First-principles data

Ba₂Bi₂O₅ (P2₁/c) by DSH => theoretical band-gap energy 3.9 eV
InGaS2Se (Cm) by DD-RSH-CAM => theoretical band-gap energy 1.8 eV
sulfur (S) (Cmcm) by HSE06+D3 => theoretical band-gap energy 2.0 eV [experimental value: S (orthorhombic, Fddd): band gap 2.6 eV]
MoSi (P4/nmm), in the MoAl lattice by GGA-PBEsol => theoretical band-gap energy 0.0 eV